Computed values

bare, unpassivated (001) surface of the C54 polymorph of TiSi2, surface Ti atom (bonded to H and 7 Si, and to Si of the adsorbate; level with the adsorbate-free surface's top heavy atom) beside reacted Si2H6 (split into 2 × SiH3 (on Si and Ti)), θ = 0.64 nm⁻²
functional: RPBE ΔSCF on r2SCAN+rVV10 geometries
remark: its lab check passed, but had no case like this; the thin slab distorts; the surface is metastable, as it has a lower form; other products may be lower
titanium 2p3/2 core-electron binding energy shift (ΔCEBE) from the same level in the substrate: 0.52 eV

bare TiN(100) surface, surface Ti atom (bonded to H and 5 N; 0.1 Å above the adsorbate-free surface's top heavy atom) beside reacted HCl (split into Cl (on Ti) and H (on Ti)), θ = 0.86 nm⁻²
functional: r2SCAN ΔSCF on r2SCAN+rVV10 geometries
remark: its lab check passed, but had no case like this; other products may be lower
titanium 2p3/2 core-electron binding energy shift (ΔCEBE) from the same level in the substrate: 0.30 eV
initial-state contribution to the substrate-referenced titanium 2p3/2 binding-energy shift: 0.21 eV
final-state component of the Ti 2p3/2 CLS (referenced to the substrate line): 0.09 eV

bare anatase TiO2(101), surface Ti atom (bonded to 5 O, and to O of the adsorbate; 0.7 Å below the adsorbate-free surface's top heavy atom) beside intact adsorbed MeOH, coverage 0.86 per nm²
functional: r2SCAN ΔSCF on r2SCAN+rVV10 geometries
remark: less sure for a transition metal in a compound
titanium 2p3/2 core-electron binding energy shift (ΔCEBE) from the same level in the substrate: 0.04 eV
initial-state contribution to the substrate-referenced titanium 2p3/2 binding-energy shift: -0.17 eV
final-state component of the Ti 2p3/2 CLS (referenced to the substrate line): 0.21 eV